compound, space group, system, functional, remark, result
cubic TaW₂Ag, "Fm-3m, no. 225", -, DFT (PBEsol), doubtful: the cell is unstable against strain in DFT, single-crystal elastic constant C11 206.1 GPa; single-crystal elastic constant C12 252.5 GPa; single-crystal elastic constant C44 91.48 GPa
tetragonal UAu₂Ge₂, "I4/mmm, no. 139", -, SevenNet-0 (machine-learned potential), not the ground state, single-crystal elastic constant C11 29.12 GPa; single-crystal elastic constant C12 167.3 GPa; single-crystal elastic constant C13 86.83 GPa; single-crystal elastic constant C33 126.9 GPa; single-crystal elastic constant C44 16.63 GPa
Pt2Cu3Al5, P4/mmm, -, EAM (force field), doubtful: it relaxed to a cell whose proportions differ from the given one's by over 8%, single-crystal elastic constant C11 61.94 GPa; single-crystal elastic constant C12 103.8 GPa; single-crystal elastic constant C13 90.93 GPa; single-crystal elastic constant C33 190.1 GPa; single-crystal elastic constant C44 44.55 GPa
trigonal MnFe₂Co₄Pd₂, "P3m1, no. 156", -, PET-OMat-S (machine-learned potential), -, single-crystal elastic constant C11 184.3 GPa; single-crystal elastic constant C12 44.55 GPa; single-crystal elastic constant C13 92.05 GPa; single-crystal elastic constant C33 285.0 GPa; single-crystal elastic constant C44 -13.57 GPa
NbCu2Co, P4/mmm, -, r2SCAN meta-GGA, doubtful: the cell is unstable against strain in DFT, single-crystal elastic constant C11 217.7 GPa; single-crystal elastic constant C12 256.2 GPa; single-crystal elastic constant C13 129.3 GPa; single-crystal elastic constant C33 255.5 GPa; single-crystal elastic constant C44 40.42 GPa
BaNi3Si, P4/nmm, on the lattice of BaAu3Si, SevenNet-0 (machine-learned potential), -, single-crystal elastic constant C11 37.08 GPa; single-crystal elastic constant C12 22.73 GPa; single-crystal elastic constant C13 3.51 GPa; single-crystal elastic constant C33 -12.19 GPa; single-crystal elastic constant C44 9.18 GPa
cubic manganese aluminum (MnAl), "Pm-3m, no. 221", -, DFT (PBEsol), doubtful: the cell is unstable against strain in DFT, single-crystal elastic constant C11 151.2 GPa; single-crystal elastic constant C12 174.7 GPa; single-crystal elastic constant C44 109.7 GPa
rhombohedral lithium niobate (LiNbO₃), "R3m, no. 160", -, MACE-MPA-0 (machine-learned potential), -, single-crystal elastic constant C11 188.1 GPa; single-crystal elastic constant C12 107.8 GPa; single-crystal elastic constant C13 72.60 GPa; single-crystal elastic constant C33 176.1 GPa; single-crystal elastic constant C44 -3.47 GPa
rhombohedral cesium hexafluoroosmate(V) (CsOsF₆), "R-3m, no. 166", -, SevenNet-0 (machine-learned potential), -, single-crystal elastic constant C11 26.31 GPa; single-crystal elastic constant C12 13.33 GPa; single-crystal elastic constant C13 4.10 GPa; single-crystal elastic constant C33 19.45 GPa; single-crystal elastic constant C44 -4.10 GPa
trigonal Pd₂ScTe₃, "P-3m1, no. 164", -, MACE-MPA-0 (machine-learned potential), doubtful: the cell is unstable against strain in DFT, single-crystal elastic constant C11 -206.0 GPa; single-crystal elastic constant C12 304.6 GPa; single-crystal elastic constant C13 40.93 GPa; single-crystal elastic constant C33 49.23 GPa; single-crystal elastic constant C44 -73.28 GPa
rhombohedral Mg₄Pt₂PdAg, "R-3m, no. 166", -, EAM (force field), -, single-crystal elastic constant C11 191.0 GPa; single-crystal elastic constant C12 87.94 GPa; single-crystal elastic constant C13 59.16 GPa; single-crystal elastic constant C33 214.6 GPa; single-crystal elastic constant C44 24.20 GPa
KBrF6, R-3m, -, DFT (PBEsol), doubtful: the cell is unstable against strain in DFT, single-crystal elastic constant C11 26.22 GPa; single-crystal elastic constant C12 11.87 GPa; single-crystal elastic constant C13 5.69 GPa; single-crystal elastic constant C33 31.27 GPa; single-crystal elastic constant C44 -9.40 GPa